Computed values

a fit to the RPA's screening (on r²SCAN's bands) predicts that MgTe [P-3m1] has an inverse range of the screening of 1.10 Å⁻¹. r²SCAN, harmonic predicts that NaAgAl2F8 [Amm2] has a lowest optical phonon at Γ (negative if imaginary) by r2SCAN of 31 cm⁻¹, a highest phonon at Γ without the LO shift by r2SCAN of 674 cm⁻¹, a lowest phonon among the waves that double the cell (negative if imaginary) by r2SCAN of 16 cm⁻¹, a most imaginary phonon (negative, or 0 if there is none) by r2SCAN of 0 cm⁻¹, a top of the phonon spectrum by r2SCAN of 735 cm⁻¹ and a mean phonon frequency by r2SCAN of 314 cm⁻¹. DFT (r2SCAN) gives KBe4P3 [P4/mmm] an energy of formation of -0.47 eV/atom. DFT (r2SCAN) gives the He interstitial in Na3VO4 [P-1] a change of the cell's net moment with one He atom added of 0.00 μB.